{"formula": "gaseous Hf(NMe2)3(SMe)", "case": "name: tris(dimethylamido)(methanethiolato)hafnium", "xc": "binary-encounter-Bethe (BEB) theory on G0W0 levels//ωB97X-D3(BJ)", "remark": "not checked against measurements", "Maxwellian EII rate coefficient at kT_e = 2 eV [m³/s]": 1.8e-15, "Maxwellian EII rate coefficient at kT_e = 3 eV [m³/s]": 1.2e-14, "Maxwellian EII rate coefficient at kT_e = 5 eV [m³/s]": 6.4e-14, "Maxwellian EII rate coefficient at kT_e = 10 eV [m³/s]": 3e-13}